DFT results

## MoTaS4 [P-6m2, no. 187], -1% biaxial strain in the (0001) plane
LDA results
density of states within about 0.2 eV of the Fermi energy: 0.393 states/eV per atom

## ThAu [Cmcm], +1.5% biaxial strain in the (001) plane
r2SCAN+SOC results
density of states within about 0.2 eV of the Fermi energy: 1.027 states/eV per atom
average vF: 3.231 10⁵ m/s

## ZrHf2C3 [Immm, no. 71]
PBE results
density of states within about 0.2 eV of the Fermi energy: 0.142 states/eV per atom

## CdGeSe2 [P4mm, no. 99], on the lattice of CdSnSe2
LDA results
density of states within about 0.2 eV of the Fermi energy: 0.251 states/eV per atom
average vF: 4.431 10⁵ m/s

## PbSn2Si [R3m, no. 160], on the lattice of Sn2GeSi
r2SCAN results
density of states within about 0.2 eV of the Fermi energy: 0.054 states/eV per atom

## Al2Ga [C2/c, no. 15]
PW91 results
density of states within about 0.2 eV of the Fermi energy: 0.382 states/eV per atom

## MoIrO5 [Amm2, no. 38], +1.6% biaxial strain in the (001) plane
PBE results
density of states within about 0.2 eV of the Fermi energy: 0.294 states/eV per atom

## CoReGe2 [P21, no. 4], on the lattice of ReCoSi2
PBEsol results
density of states within about 0.2 eV of the Fermi energy: 0.423 states/eV per atom

## Bi2AlTl [P4/mmm, no. 123]
rSCAN results
remark: doubtful: the k-mesh, or the interpolation on it, may be too coarse
density of states within about 0.2 eV of the Fermi energy: 0.417 states/eV per atom
average vF: 6.824 10⁵ m/s

## NbTaGa6 [C2/m]
LDA results
density of states within about 0.2 eV of the Fermi energy: 0.174 states/eV per atom

## LaAsP2 [C2/m, no. 12], +3% biaxial strain in the (010) plane, other dimensions held
PBE results
density of states within about 0.2 eV of the Fermi energy: 0.473 states/eV per atom
E_strain: 19.40 meV atom⁻¹
average in-plane stress (tensile positive): 4.306 GPa

## δ′-NbN [P63/mmc]
LDA results
density of states within about 0.2 eV of the Fermi energy: 0.198 states/eV per atom
average vF: 4.908 10⁵ m/s